We ran HSE06 hybrid DFT on the (0001) surface of CrAl3 (P63/mmc) (4.5 Å film) and found that its calculated band gap is 0.00 eV. We ran HSE06 hybrid DFT on Sc₅Ga₂N₇ (#12) and found that its shortest distance between two atoms is 2.084 Å. When substitutional antimony on the silicon site (SbSi) in ilmenite-type zinc metasilicate (substitution level 1/8) is calculated with SevenNet-l3i5+D3(BJ) (machine-learned potential), the substitution energy is 5.19 eV. When SnSe (Pnma) is measured, the work function is 3.9 eV. When a (110) slab of rock salt tin monoselenide (#225) (thickness t = 6.3 Å) is calculated with revTPSS, the work function is 4.20 eV. We ran HSE03 on the (100) surface of TiNiGe2 (P4/nmm) (3.7 Å film) (remark: doubtful: it includes the strain energy of another functional's geometry) and found that its surface energy is 1.24 J/m². When Be₂HgZnS₄ (#8) is calculated with HSE06 hybrid DFT, the electron effective mass is 0.24 electron masses. When a (010) slab of InAlBP₃ (#44) (thickness t = 7.4 Å) is calculated with r2SCAN meta-GGA, the ionization energy is 4.88 eV. We ran r2SCAN meta-GGA on a (001) slab of FeNi₂ (#63) (thickness t = 7.0 Å) and found that its mean distance to the nearest neighbour is 2.428 Å, its distance between the film's outermost nuclei is 5.323 Å and its shortest distance between two atoms is 2.402 Å. We ran r2SCAN meta-GGA on a (001) slab of Pd₅Se₂ (#15) (thickness t = 8.2 Å) and found that its density of states within about 0.2 eV of the Fermi level is 0.586 states/eV per atom. When substitutional lutetium on the scandium site (LuSc) in Sc₂RuNi (#225) (substitution level 1/16) is calculated with DFT (PBEsol), the substitution energy is 0.32 eV. When TiV₂Ru (#216) is calculated with PET-OMAD-S (machine-learned potential), the volume is 13.5 Å³ per atom. When La₆CuAuAl₆Si₄ (#189) is calculated with PET-OMat-S (machine-learned potential), the elastic constant C44 is 59.91 GPa, the highest zone-centre vibration of the computed cell is 281.5 cm⁻¹, the energy of mixing from La3CuAl3Si2 and La3AuAl3Si2 in the P-62m structure is -1.040 meV/atom, the Poisson's ratio (Hill average) is 0.280, the longitudinal speed of sound in a polycrystal is 4.639 km/s and the transverse speed of sound in a polycrystal is 2.563 km/s. When Au₂Cu₂Sn (#107) is calculated with N12, the density of states within about 0.4 eV of the Fermi level is 0.289 states/eV per atom. We ran M06-SX on AgPS (Pnma) and found that its calculated widest gap near the Fermi level is 1.076 eV and its calculated gap between filled and empty levels is 1.076 eV. When a neutral strontium monovacancy (VSr) (site 4 of 4) in Sr₆IrRh (#38) (pure-element reservoirs, 24-atom supercell) is calculated with r²SCAN+D3(BJ), the formation energy is 1.43 eV. We ran r2SCAN meta-GGA on a neutral boron monovacancy (VB) in Ti₃Co₅B₂ (#127) (40-atom simulation cell) and found that its density of states within about 0.4 eV of the Fermi level is 0.518 states/eV per atom. When a (112̄0) slab of MgV₄GaC₂ (#187) (thickness t = 5.8 Å) is calculated with HSEsol, the density of states within about 0.2 eV of the Fermi level is 0.382 states/eV per atom. When the (100) surface of TaMoO4 (Cmmm) (6.9 Å film) is calculated with BEEF-vdW, the work function is 4.51 eV. When substitutional sulfur on the phosphorus site (SP) in B₄PAs₂Sb (#25) (substitution level 1/8) is calculated with PET-MAD-S 1.6 (machine-learned potential), the substitution energy is 1.01 eV. When a 2D sheet of TiMo₂S₃Se₃ (#8) (1-layer) is calculated with r²SCAN+D3(BJ) (remark: doubtful), the electron affinity is 5.71 eV. When a neutral Ni vacancy in NiIn5 (I4/mcm) (24-atom cell) is calculated with r2SCAN meta-GGA, the mean outward shift of the defect site's first shell of neighbours is 0.001 Å and the largest shift of a host atom is 0.050 Å. When a (112̄0) slab of IrRhCoCu (#156) (thickness t = 5.3 Å) is calculated with r2SCAN meta-GGA, the density of states within about 0.2 eV of the Fermi level is 0.782 states/eV per atom, the spin polarisation near the Fermi level is -58.78 % and the largest spin moment on one atom is 2.292 μB. When substitutional tellurium on the arsenic site (TeAs) (next to 4 Ga) in In₂Ga₃As₂Sb₃ (#8) (substitution level 1/6) is calculated with r²SCAN-L, the calculated gap between filled and empty levels is 0.000 eV. We ran DFT (PBEsol) on a neutral Mg-on-Sn antisite (5-fold site) in Sr2Mg4Sn3Bi (P-4m2) (30-atom cell) and found that its density of states within about 0.4 eV of the Fermi level is 0.294 states/eV per atom. When Cd2AlIn3O8 (R-3m) is calculated with HSE06 hybrid DFT, the shear modulus (Hill average) is 57.92 GPa, the Young's modulus (Hill average) is 154.5 GPa, the energy of mixing from CdIn2O4 and CdAl2O4 in the Fd-3m structure is 31.25 meV/atom, the Poisson's ratio (Hill average) is 0.333, the longitudinal speed of sound in a polycrystal is 5.910 km/s and the transverse speed of sound in a polycrystal is 2.955 km/s. When Ag₂CdSiSe₂Te₂ (#42) is calculated with DFT (PBEsol), the lowest optical phonon at the zone centre (negative if imaginary) is 22.82 cm⁻¹. We ran HSE06 hybrid DFT on the (001) surface of SnGe2 (C2/m) (8.2 Å film, hydrogen-capped) and found that its calculated smallest direct gap is 1.116 eV. When WSeTe (#12) is calculated with vdW-DF, the density of states within about 0.2 eV of the Fermi level is 0.251 states/eV per atom. We ran DFT (PBEsol) on Ca₈PN₄ (#216) and found that its Poisson's ratio (Hill average) is 0.410, its longitudinal speed of sound in a polycrystal is 5.242 km/s, its transverse speed of sound in a polycrystal is 2.043 km/s and its elastic Debye temperature is 246.1 K. When Nb substituting for Zr in ZrNiGa (P-62m) (1 in 9) is calculated with r2SCAN meta-GGA, the density of states within about 0.4 eV of the Fermi level is 0.447 states/eV per atom. We ran r2SCAN meta-GGA on AgH₂SO₅ (#2) and found that its lattice constant a is 5.223 Å, its lattice constant b is 5.310 Å and its lattice constant c is 7.757 Å. When InGaAl₄As₆ (#8) is calculated with GAM, the volume is 25.2 Å³ per atom.